First-principles data

| crystal | space group | functional | mean distance between the strontium site and the 4 closest atoms [Å] |
|---|---|---|---|
| SrC₂N₂Se₂ | C2/c, no. 15 | r²SCAN | 2.693 |